Simulation summary

Task: estimate the r²SCAN molecular dynamics result for one impact of a neutral 25 eV He atom on bare W(100) surface (incident along the normal, on a line that passes 0.35 Å from W 1.5 Å below the top and 1.87 Å from W 3.1 Å below the top, slab at 0 K) (remark: not checked against measurements; one trajectory, not a mean).
Answer: He kinetic energy after reflection 22.43 eV, percentage of initial kinetic energy retained by the reflected helium 89.7 %, polar exit angle θf of scattered He, measured from the normal 36 ° and total scattering angle of reflected He with respect to the incident beam direction 144 °